Formula & Space group & Functional & Formation energy per atom [eV atom⁻¹] \\
\hline
CoNi2Zn3 intermetallic & P4/mmm, #123 & PET-OMat-S (machine-learned potential) & -0.16 \\
MgGeTe2 & R-3m, #166 & optB88-vdW & -0.50 \\